First-principles data

Task: estimate the LDA result for YGaPbSi (P4/mmm).
Answer: near-Fermi-level density of states (DOS, window half-width ≈ 0.2 eV) 0.478 states/eV per atom